First-principles data

Crystal, Case, Method, Remark, Result
gaseous Co(O2CH), name: (formato)cobalt, ωB97X-D3(BJ), -, ZPE 0.634 eV; lowest harmonic vibrational frequency 253 cm-1; highest vibrational frequency in the harmonic approximation 3058 cm-1
gaseous Rh(acac)(C4H6)⁻, "doublet, anion of: (acetylacetonato)(butadiene)rhodium", ωB97X-D3(BJ), -, ZPE 5.397 eV
gaseous Ru(acac)2, name: bis(acetylacetonato)ruthenium, ωB97X-D3(BJ), -, ZPE 6.203 eV
gaseous TiCl2(NH2)2⁺, "doublet, cation of: diamidodichlorotitanium", ωB97X-D3(BJ), -, ZPE 1.430 eV
gaseous GeH3(SH), name: (sulfanyl)germane, ωB97X-D3(BJ), -, ZPE 0.899 eV; lowest harmonic vibrational frequency 168 cm-1; highest vibrational frequency in the harmonic approximation 2756 cm-1
gaseous Te(SiMe3)F, name: fluoro(trimethylsilyl)tellurium, ωB97X-D3(BJ), -, ZPE 3.107 eV
gaseous RhCp(CO)(NCMe), name: (acetonitrile)(carbonyl)(cyclopentadienyl)rhodium, ωB97X-D3(BJ), -, ZPE 3.828 eV
gaseous ZnMe(SiMe3)⁺, "doublet, cation of: methyl(trimethylsilyl)zinc", ωB97X-D3(BJ), -, ZPE 3.990 eV
gaseous InO⁻, "singlet, anion of: indium monoxide", ωB97X-D3(BJ), -, ZPE 0.045 eV; ω_harm 720 cm-1
gaseous HI⁻, "doublet, in loosely held pieces, anion of: hydrogen iodide", ωB97X-D3(BJ), -, ZPE 0.037 eV; ω_harm 590 cm-1
gaseous MoCp(allyl)(CO)⁻, "doublet, anion of: (allyl)(carbonyl)(cyclopentadienyl)molybdenum", ωB97X-D3(BJ), -, ZPE 4.402 eV
gaseous Mo(SiMe3)F5⁻, "doublet, in loosely held pieces, anion of: pentafluoro(trimethylsilyl)molybdenum", ωB97X-D3(BJ), lacks the spin-orbit correction, ZPE 3.311 eV
gaseous Si(NCO)⁺, "singlet, cation of: (isocyanato)silicon", ωB97X-D3(BJ), -, ZPE 0.385 eV; lowest harmonic vibrational frequency 118 cm-1; highest vibrational frequency in the harmonic approximation 2416 cm-1
gaseous ZrMeCl⁺, "doublet, cation of: chloro(methyl)zirconium", ωB97X-D3(BJ), -, ZPE 0.945 eV; lowest harmonic vibrational frequency 85 cm-1; highest vibrational frequency in the harmonic approximation 3117 cm-1
gaseous SnCl(NH2)2⁺, "singlet, cation of: diamidochlorotin", ωB97X-D3(BJ), -, ZPE 1.407 eV; highest vibrational frequency in the harmonic approximation 3713 cm-1
gaseous WBr6⁺, "doublet, rearranged, cation of: tungsten hexabromide", ωB97X-D3(BJ), -, ZPE 0.148 eV; lowest harmonic vibrational frequency 33 cm-1; highest vibrational frequency in the harmonic approximation 346 cm-1